DFT (r2SCAN) run on Sm4Re3Al5 (space group C2), no spin finished: crystal density = 8.99 g/cm³, electronic density of states at the Fermi level N(EF) = 0.579 per eV per atom
DFT (r2SCAN) run on GeLaSe (space group P4/nmm) finished: crystal density = 6.14 g/cm³, E_hull (compound itself excluded from the hull) = 149 meV atom⁻¹, cohesive energy (E_coh) = 4.86 eV/atom, electronic density of states at the Fermi level N(EF) = 0.46 per eV per atom
r²SCAN+rVV10 run on As4Be2GeSi (space group Pc) finished: crystal density = 4.53 g/cm³, cohesive energy (E_coh) = 3.87 eV/atom
DFT (r2SCAN) run on NiAs-type rhodium monotelluride finished: crystal density = 9.58 g/cm³, E_hull (compound itself excluded from the hull) = 54 meV atom⁻¹, cohesive energy (E_coh) = 4.20 eV/atom, electronic density of states at the Fermi level N(EF) = 0.58 per eV per atom
r²SCAN+U run on Mn3MoO6 (space group R-3) finished: crystal density = 5.03 g/cm³, E_hull (compound itself excluded from the hull) = 63 meV atom⁻¹
DFT (r2SCAN) run on Ni11O10 (space group P-3m1) finished: crystal density = 6.94 g/cm³, E_hull (compound itself excluded from the hull) = 44 meV atom⁻¹, cohesive energy (E_coh) = 4.86 eV/atom
DFT (r2SCAN) run on ordered PtGe0.5Si0.5 (space group Pmc21) finished: crystal density = 12.91 g/cm³, cohesive energy (E_coh) = 5.54 eV/atom, electronic density of states at the Fermi level N(EF) = 0.22 per eV per atom
DFT (r2SCAN) run on BeMg2P4Zn3 (space group P-3m1) finished: crystal density = 3.79 g/cm³, E_hull (compound itself excluded from the hull) = 22 meV atom⁻¹, cohesive energy (E_coh) = 3.00 eV/atom